DFT results

Calculations on CaGaSb2 (space group P21/c) with DFT-r2SCAN yield a net magnetization of 0.00 Bohr magnetons per atom. With G0W0@r²SCAN, we obtain for tetragonal tungsten bronze K$_{2}$Nb$_{5}$O$_{15}$Tb (remark: 4f levels left out) a smallest vertical quasi-particle gap at the G₀W₀ level with an r²SCAN reference of 3.86 eV and a difference between the direct and fundamental band gaps (G0W0 from r2SCAN) of 0.34 eV.